Calculated properties

Q: What does HSE03 give for SnSi$_2$ (Cm)?
A: The computed E$_g$ is 0.66 eV.

Q: What does PBE give for MgPbSSe (R3m)?
A: The minimum optical phonon frequency ω$_{min}$ at the Γ point (imaginary modes negative) is 66.96 cm⁻¹.

Task: estimate the vdW-DF-cx result for TaSnTe$_4$ (P2/m) (remark: doubtful: it includes the strain energy of another functional's geometry).
Answer: formation energy from the elements -0.20 eV/atom

Task: estimate the PBE result for neutral Vac$_\text{Se}$ (6-fold site) in LiAsSe$_2$ (C2/m) (32-atom cell, from the pure elements) (remark: doubtful: it includes the strain energy of another functional's geometry).
Answer: defect formation enthalpy ΔH$_f$ 0.83 eV

Q: What does PET-OMat-S (machine-learned potential) give for the (001) surface of Ni$_2$PdSb$_4$ (C2/m) (10.6 Å film)?
A: The γ$_{surf}$ is 0.43 J/m^2.

Q: What does r²SCAN give for Hg$_\text{Al}$ in ScIn$_2$AlN$_4$ (P$\bar{4}$2m) (1 in 4)?
A: The substitutional energy is 6.41 eV.

Task: estimate the r²SCAN result for a freestanding sheet of BiCrS$_2$Br$_2$ (Pmm2) (2 layers) (remark: doubtful).
Answer: E$_{vac}$ − E$_F$ 6.58 eV

Q: What does GW (G0W0@PBE) give for Li2TaNbO6 (R3)?
A: The computed E$_g$ is 5.04 eV.

Task: estimate the PBEsol result for antifluorite Li$_2$Se.
Answer: average high-frequency dielectric constant 4.429, orientationally averaged refractive index in the long-wavelength limit 2.105 and linear birefringence (e-ray index minus o-ray index) 0.000

Q: What does HSE06@PBE give for the (111) surface of vacancy-ordered double perovskite Rb$_2$TeCl$_6$ (12.2 Å film)?
A: The E$_{vac}$ − E$_{CBM}$ is 3.24 eV.

Task: estimate the PBEsol result for neutral Vac$_\text{Al}$ in B2 IrAl (32-atom cell).
Answer: mean outward displacement of first-shell atoms from the defect site 0.009 Å and maximum host-atom displacement 0.061 Å

Task: estimate the HSE06+D3(BJ) result for the (010) surface of In$_3$NPAs (Cm) (8.1 Å film).
Answer: E$_{vac}$ − E$_{CBM}$ 4.05 eV